Simulation summary

## amorphous Ge23Te40Se37
r2SCAN with HSE06's shift results
remark: a learned potential made the glass; this method failed a lab check: Tauc gap, between like materials
calculated Tauc gap: 1.03 eV

## melt-quenched amorphous Ti20.5Nb11O68.5
r2SCAN with HSE06's shift results
remark: a learned potential made the glass
calculated Tauc gap: 4.03 eV
refractive index at 633 nm: 2.369

## melt-quenched amorphous germanium-tellurium-selenium (41 at.% Ge, 29 at.% Te and 30 at.% Se)
r2SCAN with HSE06's shift results
remark: a learned potential made the glass; this method failed a lab check: Tauc gap, between like materials
calculated Tauc gap: 0.686 eV

## glassy Al–Mg–Hf–Nb–O (19.6 at.% Al, 9 at.% Mg, 8.6 at.% Hf, 2 at.% Nb and 60.7 at.% O)
r2SCAN with HSE06's shift results
remark: a learned potential made the glass
calculated Tauc gap: 4.92 eV
refractive index at 633 nm: 1.819

## melt-quenched amorphous germanium-arsenic-selenium (6 at.% Ge, 11 at.% As and 83 at.% Se)
r2SCAN with HSE06's shift results
remark: a learned potential made the glass; this method failed a lab check: Tauc gap, between like materials
calculated Tauc gap: 1.59 eV

## melt-quenched amorphous Ta19.8Zr8.2La2.4O69.6
r2SCAN with HSE06's shift results
remark: a learned potential made the glass
calculated Tauc gap: 4.79 eV
refractive index at 633 nm: 2.143

## melt-quenched amorphous germanium-antimony-selenium (9 at.% Ge, 32 at.% Sb and 59 at.% Se)
r2SCAN with HSE06's shift results
remark: a learned potential made the glass; this method failed a lab check: Tauc gap, between like materials
calculated Tauc gap: 1.40 eV

## melt-quenched amorphous SiTe
r2SCAN with HSE06's shift results
remark: a learned potential made the glass; this method failed a lab check: Tauc gap, between like materials
calculated Tauc gap: 1.00 eV